First-principles data

r2SCAN run on hexagonal tungstia (space group #193) finished: Bader volume averaged over W sites = 8.9 Å^3, Bader volume averaged over O sites = 14.7 Å^3
r2SCAN run on Sr8Ag2Au (space group C2/m) finished: atomic volume = 44.7 Å3/atom
r2SCAN+U run on La2FeCrO6 (space group P21/c) finished: formation energy = -3.01 eV per atom
r2SCAN+rVV10 run on tetragonal Sr4EuCl10 (space group #139) finished: separation of the two highest valence bands in the VBM spin channel = 0.03 eV
r2SCAN run on orthorhombic CaAg2Sn (space group #59) finished: atomic volume = 22.7 Å3/atom
r2SCAN run on cubic FeRuIrSi (space group #216) finished: optical dielectric constant (real part, 633 nm) = 19, imaginary part of the relative permittivity at 633 nm = 21
r2SCAN run on D0a NbNi3 finished: N(EF) = 0.63 per eV per atom
r2SCAN run on tetragonal YNiPt2 (space group #123) finished: Ni spin moment magnitude (with SOC) = 0.53 Bohr magnetons, net spin magnetic moment including spin–orbit interaction = 0.53 μB per formula unit